First-principles data

## Mo (Im-3m), Cu-O pair (Cu on Mo's site and interstitial O), 108-site supercell, 2.66 Å apart, sharing no host neighbours, O beside 5 Mo
r²SCAN results
remark: not checked against measurements; the interaction reaches far, so further shells and periodic images may matter
binding energy (positive if they attract): 0.514 eV

## Ru (No. 194), Ti-S pair (Ti on Ru's site and S on Ru's site), d = 2.62 Å vs 2.65 Å on the ideal lattice, 1 host neighbor in common, 96-site cell
RPBE on rescaled r2SCAN geometries results
remark: the same calculation in r2SCAN missed its lab check on indium's pairs in Cu and Ag
binding energy (positive if they attract): 0.270 eV